Computed values

According to DFT-PBE, Sn3RuMoO4 (R3m) has a magnetization M of 0.00 μ_B/atom.

At the r²SCAN+rVV10 level, CaSiH (R-3m) shows a formation energy of -0.54 eV atom⁻¹.

According to DFT-HSE06, KGaSbH (P6₃mc, #186) has a calculated energy band gap of 1.54 eV.

At the r²SCAN+U level, Li₅VO₂F₄ (P31m, #157) (NSP calculation) shows a formation energy of -2.90 eV atom⁻¹.

According to r²SCAN+rVV10, BaZnI₄ (I4₁/a, #88) has a formation energy of -1.35 eV atom⁻¹.

According to DFT-r2SCAN, AlPS4 (P222) has a CBM effective mass of 2.43 m_0.

According to DFT-r2SCAN, ScZrCN (P4/mmm, #123) has a mean atomic volume of 12.3 Å³ per atom.

According to r²SCAN+rVV10, Al₃AsSe₂S (Amm2, #38) has a magnetization M of 0.00 μ_B/atom.

According to DFT-r2SCAN, SrGa₂Ge₂O₈ (P2₁/c, #14) has a magnetization M of 0.00 μ_B/atom.

At the DFT-r2SCAN level, B₂P₂O₇F₂ (P2₁2₁2, #18) shows a magnetization M of 0.00 μ_B/atom.

According to DFT-PBEsol, SrCdBiH (R3̄m, #166) has a mean atomic volume of 25.3 Å³ per atom.

At the r²SCAN+D4 level, CuC₄N₃ (Ima2, #46) shows a density of 2.34 g cm⁻³ and an E_hull (compound itself excluded from the hull) of 442 meV atom⁻¹.